Task: estimate the rev-vdW-DF2 result for RhCp(CO)2 adsorbed on Rh(211) precovered with 11.2 H per nm² (slab cell with a surface area of 1.78 nm²) (remark: this method missed its lab check on clean surfaces; an adsorbate's ring lies on the surface, and has nearly left its metal).
Answer: adsorption energy (negative values indicate binding) -3.68 eV

Task: estimate the rev-vdW-DF2 result for Ru(CH2CHCHCH2)(PhEt) adsorbed on Ru(10-15) precovered with 5.9 CO per nm² (1.69 nm² cell, PhEt: ethylbenzene) (remark: this method missed its lab check on clean surfaces; an adsorbed state may be short-lived).
Answer: adsorption energy (negative values indicate binding) -4.00 eV and adsorption energy difference from the bare surface (positive if weaker) 0.52 eV